First-principles data

Within r2SCAN + SOC, holes in Hg4ZnTe5 [R3m] (remark: The undoped crystal's own electrons and holes change the coefficient by 10 μV/K or more up to 10¹⁹ per cm³ at 300 K, up to 10¹⁹ at 600 K and up to 10²⁰ at 900 K, and the second set's often at heavier doping and lower temperature too. Those values, of which some even have their sign reversed, hang on the overlap, and on giving electrons and holes the same relaxation time. r2SCAN can close a real gap) is found to have a highest power factor over relaxation time (300 K) of 2.4 ×10¹⁰ W/(m K² s), a highest power factor over relaxation time (600 K) of 8.8 ×10¹⁰ W/(m K² s) and a highest power factor over relaxation time (900 K) of 19 ×10¹⁰ W/(m K² s).
the Cmcm Ta$_3$N$_5$ (001)/Pbca ZnAs (001) interface was studied in r2SCAN+rVV10 with HSE06 band edges, where its valence offset (film less substrate) equals -1.62 eV and its conduction offset (film less substrate) equals -0.30 eV.
BaCuMnS$_3$ [Cmcm, #63] was studied in r2SCAN + SOC, where its orbital moments (spins along a, Mn) equals -0.003 μB and its orbital moments (spins along b, Mn) equals -0.003 μB.
Rb$_2$ClF$_6$ [I4/mmm, #139] was studied in r2SCAN shifted to the HSE06 gap, where its efficiency of an ideal solar cell 0.5 μm thick by direct absorption equals 9.2 %.
Mn at the Sn position in melt-quenched amorphous O$_{60}$Zn$_{20}$Sn$_{20}$ (mean over sites) was studied in HSE06 (remark: this method missed its lab check; a learned potential made the glass; only 3 of 6 sites gave a value), where its vertical level above valence band (charge +1 to 0) equals 2.14 eV and its vertical level below conduction band (charge +1 to 0) equals 0.40 eV.
CrMn$_2$B$_4$ [Immm, #71] was studied in r2SCAN + SOC, where its orbital moments (spins along a, Mn) equals 0.014 μB and its orbital moments (spins along b, Mn) equals 0.015 μB.
AgZn$_2$F$_5$ [Cmcm, #63] was studied in r2SCAN + SOC, where its undoped conductivity over relaxation time (a, 900 K) equals 0.00021 ×10¹⁸ per Ω m s, its undoped conductivity over relaxation time (b, 900 K) equals 0.00014 ×10¹⁸ per Ω m s and its undoped conductivity over relaxation time (c, 900 K) equals 0.00016 ×10¹⁸ per Ω m s.
Within r2SCAN, La3AgAu [Cmcm] is found to have a field gradient Vzz (Au) of -3.33 ×10²¹ V/m², a field gradient's asymmetry (Au) of 0.23, a quadrupole coupling size (Au) of 44.1 MHz and a highest NQR line (Au) of 22.2 MHz.
CaMn2Cl6 [C2/m] was studied in r2SCAN+U+rVV10, where its magnetisation equals 0.53 T.
Within r2SCAN+rVV10 with HSE06 band edges, the P2$_1$ HfZrO$_4$ (001) [ferroelectric hafnia (100)]/I23 Bi$_{12}$SiO$_{20}$ (100) interface is found to have a valence offset (film less substrate) of -1.33 eV and a conduction offset (film less substrate) of 1.17 eV.
Within r2SCAN, the 193Ir Mössbauer spectrum of MgHfCoIr [F-43m, #216] is found to have a quadrupole splitting (Ir) of -0.19 mm/s, a field gradient Vzz (Ir) of -1.24 ×10²¹ V/m² and a field gradient's asymmetry (Ir) of 0.00.
Within r2SCAN+rVV10, Na3RuCl7 [Cm, #8] is found to have a mean Bader basin volume (Na) of 9.7 Å³, a mean Bader basin volume (Ru) of 12.5 Å³ and a mean Bader basin volume (Cl) of 32.4 Å³.